DFT results

In2Sb2Se5 [P-3m1] by r2SCAN+rVV10 -> volume 26.1 Å³/atom
orthorhombic Pb2Ga2S5 [Pna21] by r2SCAN meta-GGA -> formation energy -0.78 eV/atom